DFT results

According to r²SCAN with spin–orbit coupling, cubic Al2IrCo (Fm-3m) has a magnetocrystalline anisotropy energy per unit volume of -10.0 MJ/m³ and a magnetic anisotropy ΔE of -3.2 meV per magnetic atom.

At the r2SCAN meta-GGA level, the 193Ir Mössbauer parameters of orthorhombic AlIrY (Pbcm) shows an Ir Mössbauer ΔEQ of 3.15 mm/s, a principal EFG component Vzz at the Ir site of 19.5 ×10²¹ V/m² and an Ir-site field-gradient asymmetry parameter of 0.54.

At the r2SCAN meta-GGA level, the 193Ir Mössbauer parameters of cubic GaIrMnNb (F-43m) shows an Ir Mössbauer ΔEQ of 0.17 mm/s, a principal EFG component Vzz at the Ir site of 1.13 ×10²¹ V/m² and an Ir-site field-gradient asymmetry parameter of 0.00.

According to r²SCAN with spin–orbit coupling, tetragonal Rh2NiCaB (P4/mmm) has an orbital magnetic moment of rhodium with spins along c of 0.011 μB, an orbital moment per Ni atom (M ∥ a) of 0.018 μB and an orbital moment per Rh atom (M ∥ a) of 0.018 μB.

At the r2SCAN meta-GGA level, a Ru_Si center in amorphous Si3N4 (mean over sites) (remark: the same calculation in HSE06 failed its lab check in oxides; a learned potential made the glass) shows a (+/2+) defect level above the top of the valence band of -0.40 eV, a (0/+) defect level above the top of the valence band of 0.26 eV, a (-/0) defect level above the top of the valence band of 1.41 eV and a (2-/-) defect level above the top of the valence band of 2.20 eV.

According to r²SCAN with spin–orbit coupling, orthorhombic YAsTe (Pnma) (remark: The undoped crystal's own electrons and holes change the coefficient by 10 μV/K or more up to 10²¹ per cm³ at 300 K, up to 10²¹ at 600 K and up to 10²¹ at 900 K, and the second set's often at heavier doping and lower temperature too. Those values, of which some even have their sign reversed, hang on the overlap, and on giving electrons and holes the same relaxation time. r2SCAN can close a real gap. HSE06 gives these bands no gap) has an a-axis electrical conductivity per relaxation time σ/τ of the undoped material at 300 K of 25 ×10¹⁸ per Ω m s, an a-axis electrical conductivity per relaxation time σ/τ of the undoped material at 600 K of 24 ×10¹⁸ per Ω m s, an a-axis electrical conductivity per relaxation time σ/τ of the undoped material at 900 K of 23 ×10¹⁸ per Ω m s, a relaxation-time-normalized electrical conductivity of the undoped crystal parallel to the c axis at 300 K of 47 ×10¹⁸ per Ω m s, a relaxation-time-normalized electrical conductivity of the undoped crystal parallel to the c axis at 600 K of 52 ×10¹⁸ per Ω m s and a relaxation-time-normalized electrical conductivity of the undoped crystal parallel to the c axis at 900 K of 60 ×10¹⁸ per Ω m s.

At the r2SCAN meta-GGA level, monoclinic In2AgSr8 (C2/m) shows an ωp of 1.23 eV, a vF,rms of 2.02 ×10⁵ m/s, an interconnect figure of merit ρλ of 72.8 ×10⁻¹⁶ Ω m², a lowest Drude plasma frequency of 0.94 eV, an ωp,max of 1.43 eV and a resistivity scaling figure of merit ρλ for the best axis of 59.4 ×10⁻¹⁶ Ω m².

At the r2SCAN meta-GGA level, rhombohedral BaHf4P6O24 (R-3) (at 300 K) shows a lattice heat conductivity of 1.2 W m⁻¹ K⁻¹, a monoisotopic lattice thermal conductivity of 1.2 W m⁻¹ K⁻¹, a κph with boundary scattering for 100 nm grains of 1.1 W m⁻¹ K⁻¹, a lattice contribution to the thermal diffusivity of 0.63 mm²/s and a heat-capacity-weighted phonon–phonon linewidth in per cent of frequency of 2.8.

According to r2SCAN meta-GGA, the 193Ir Mössbauer parameters of orthorhombic IrRu5Sc6 (Immm) has an Ir Mössbauer ΔEQ of 0.11 mm/s.

According to r²SCAN with spin–orbit coupling, tetragonal Pd9MnLa2 (P4/mmm) has an orbital magnetic moment of manganese with spins along c of 0.016 μB and an orbital moment per Mn atom (M ∥ a) of 0.015 μB.

At the r2SCAN meta-GGA level, Si(001) covered by Co2Si, with segregated In shows an interface energy per unit area of 0.76 J/m^2.

At the r²SCAN+rVV10 with HSE06 band edges level, Pna21 ZnCl2(010) on Fm-3m PbS(110) (remark: this method missed its lab check) shows a CBO (film relative to the substrate) of 2.66 eV.

According to r2SCAN meta-GGA, tetragonal ZnLaGe (I41md) has a V/N of 23.1 Å³/atom.

According to r²SCAN with HSE06 band edges, Pt on Ge's site in zinc-blende GeSi (F-43m) has a N_unpaired (q = +2) of 0.00.

At the r2SCAN meta-GGA level, a dilute Si solute in TaN (P-62m) (remark: it replaces Ta) shows a solute-induced volume change of -2.9 Å³ per solute atom.

According to r²SCAN with spin–orbit coupling, tetragonal Rh8Cr (I4/mmm) has a magnetocrystalline anisotropy energy per unit volume of -0.69 MJ/m³ and a magnetic anisotropy ΔE of -0.53 meV per magnetic atom.

According to r²SCAN with spin–orbit coupling, p-type transport in orthorhombic Bi2MgSr2 (Cmc21) (remark: The undoped crystal's own electrons and holes change the coefficient by 10 μV/K or more up to 10¹⁸ per cm³ at 600 K and up to 10¹⁹ at 900 K, and the second set's often at heavier doping and lower temperature too. Those values hang on the gap, and on giving electrons and holes the same relaxation time. r2SCAN usually makes a gap too narrow. HSE06 gives these bands a gap of 0.47 eV) has a Seebeck coefficient α for a doping density of 1e+18/cm³ at 900 K of 25 uV/K.

According to r2SCAN meta-GGA, rhombohedral Au3Pt3Zr2 (R32) has a principal EFG component Vzz at the Pt site of -23.3 ×10²¹ V/m² and a Pt-site field-gradient asymmetry parameter of 0.37.

At the r2SCAN meta-GGA level, tetragonal Sn4PtIr3Ba2 (P-4m2) shows a principal EFG component Vzz at the Pt site of 17.6 ×10²¹ V/m² and a Pt-site field-gradient asymmetry parameter of 0.00.

According to r2SCAN meta-GGA, the 197Au Mössbauer parameters of orthorhombic AuYAs2 (Cmce) has an Au Mössbauer ΔEQ of 0.86 mm/s, a principal EFG component Vzz at the Au site of 7.85 ×10²¹ V/m² and an Au-site field-gradient asymmetry parameter of 0.45.

At the r2SCAN meta-GGA level, hexagonal PdIrRe6 (P-6m2) shows a principal EFG component Vzz at the Ir site of -6.19 ×10²¹ V/m², an Ir-site field-gradient asymmetry parameter of 0.00, an Ir quadrupolar coupling magnitude of 122 MHz and a maximum iridium nuclear quadrupole resonance (NQR) frequency of 61.1 MHz.

According to r2SCAN meta-GGA, orthorhombic IrTi6N4 (Cmcm) has a principal EFG component Vzz at the Ir site of 21.4 ×10²¹ V/m², an Ir-site field-gradient asymmetry parameter of 0.89, an Ir quadrupolar coupling magnitude of 422 MHz and a maximum iridium nuclear quadrupole resonance (NQR) frequency of 237 MHz.

According to r2SCAN meta-GGA, monoclinic Al12IrMg16 (Cm) has a principal EFG component Vzz at the Ir site of -14.5 ×10²¹ V/m², an Ir-site field-gradient asymmetry parameter of 0.48, an Ir quadrupolar coupling magnitude of 286 MHz and a maximum iridium nuclear quadrupole resonance (NQR) frequency of 148 MHz.

At the r²SCAN+U level, monoclinic VTbO3 (P21/c) shows a shear modulus of elasticity of 94.8 GPa, an elastic modulus of 246 GPa, a Poisson ratio (ν) of 0.30, a theoretical density of 7.58 g/cc, an incompressibility K of 201 GPa and a universal anisotropy factor AU of 0.16.